Calculated properties

| compound | case | theory | remark | adsorption energy (negative if bound) [eV] |
|---|---|---|---|---|
| HfCl4 adsorbed on α-cristobalite SiO2(101) with 4.9 Cl per nm² | molecularly adsorbed at 0.61 per nm² | r2SCAN+rVV10 | not checked against measurements | -0.37 |